Mg3La4Ge (P4/mmm, #123), (110) surface plane, 13.9-Å-thick slab by r2SCAN => work function 3.3 eV
Nb2MoCo (Fm-3m, #225), (110) surface plane, 6.6-Å-thick slab by HISS (remark: doubtful) => work function 4.6 eV
Zr4GeC2As, slab model of the (11-20) surface, approximately 8 Å thick by PBEsol => work function 3.6 eV
Bi2Pd (Fm-3m, #225), (110) surface plane, 14.3-Å-thick slab by r2SCAN+SOC => work function 4.2 eV
Ti2TaCo3 (Imma, #74), (001) surface plane, 17.6-Å-thick slab by MGGAC => work function 4.5 eV
Y3Zn2Si4 (C2/m, #12), (110) surface plane, 11.3-Å-thick slab by r2SCAN => work function 3.6 eV
Ti6WAl5 (Cmmm), (010) surface, 18.5 Å film by r2SCAN => work function 4.4 eV
VMnCoSi (F-43m), (110) surface, 4.0 Å film by PBEsol (remark: doubtful) => work function 4.7 eV